When LaTi4N6 (space group #63) is calculated with r2SCAN meta-GGA, the DOS(EF) is 0.22 per eV per atom. When MgCdTe2 (space group #8) is calculated with r2SCAN+rVV10, the me*[010] is 0.16 m₀, the effective mass of electrons at an angle of 3° to the normal of the ab plane is 0.17 m₀ and the electron effective mass at 3° from the a axis is 0.18 m₀. We ran r2SCAN+rVV10 on CeInSe2 (space group #166) and found that its calculated VBM–CBM gap is 0.92 eV. When CsNaMgO2 (space group C2/c) is calculated with r2SCAN meta-GGA, the enthalpy of formation is -1.91 eV atom⁻¹. We ran r2SCAN meta-GGA on Ru-99 Mossbauer data on Zr6FeRu5 (space group #71) and found that its ⟨δ⟩ relative to Ru metal is -0.01 mm/s. When La4CBiSb (space group #63) is calculated with r2SCAN+rVV10, the average volume per atom is 30.9 Å3/atom. When Pd2Cu9Au (space group P4/mmm) is calculated with r2SCAN meta-GGA, the resistivity–mean free path product along the worst axis is 10.7 ×10⁻¹⁶ Ω m². We ran r2SCAN meta-GGA on La2Pt3AlGe4 (space group #115) and found that its number of electrons in occupied 5d states per La atom is 2.2, its centroid of the occupied La 5d PDOS (EF = 0) is -2.84 eV, its number of electrons in occupied 4f states per La atom is 0.2, its centroid of the occupied La 4f PDOS (EF = 0) is -1.96 eV, its number of electrons in occupied 5d states per Pt atom is 8.9 and its centroid of the occupied Pt 5d PDOS (EF = 0) is -3.96 eV. When Cs4Ta2S11 (space group #29) is calculated with r2SCAN+rVV10, the ⟨q_Bader⟩(Cs) is 0.83 e, the ⟨q_Bader⟩(Ta) is 2.12 e and the ⟨q_Bader⟩(S) is -0.69 e. When BaAu3Ga (space group #129) is calculated with r2SCAN meta-GGA, the density of states at the Fermi level with spin-orbit coupling is 0.24 per eV per atom. When Li2ScPuO6 (space group R3) is calculated with r2SCAN shifted to the HSE06 gap, the energy at which direct absorption first reaches 1 per micrometre is 3.15 eV, the calculated optical absorption onset relative to Eg is 0.08 eV, the energy at which direct absorption first reaches 10 per micrometre is 3.33 eV, the α_direct at λ = 589 nm is 0.00 per μm and the ideal solar conversion efficiency of a 0.5 micron thick PV cell without phonon-assisted absorption is 3.1 %. We ran r2SCAN meta-GGA on Hf2TiNi3PdAs4 (space group #6) and found that its shortest Ni–As distance is 2.32 Å, its shortest Pd–As distance is 2.49 Å, its shortest Hf–As distance is 2.59 Å and its shortest Ti–As distance is 2.65 Å. We ran r2SCAN meta-GGA on PaCo3P (space group #107) and found that its unscreened Drude plasma energy is 2.34 eV, its lowest of the three principal unscreened plasma energies is 1.37 eV, its ħω of the lowest plasmon is 17.29 eV, its solar absorptance of an opaque sample is 41 %, its luminous transmittance of a 10 nm thick film is 13 % and its hyperbolic window width is 0.00 eV. We ran r2SCAN meta-GGA on EuCuP2O7 (space group #2) and found that its magnetization is 0.54 T and its electron spin polarisation at εF is 100 %. When MgNi4Sn (space group #216) is calculated with r2SCAN meta-GGA, the reflectivity at 450 nm is 49 %, the reflectivity at 550 nm is 53 %, the reflectivity at 633 nm is 63 % and the reflectivity at 650 nm is 64 %. When Ir-193 Mossbauer data on SmIrIn (space group #189) is calculated with r2SCAN meta-GGA, the ⟨δ⟩ relative to Ir metal is 1.06 mm/s.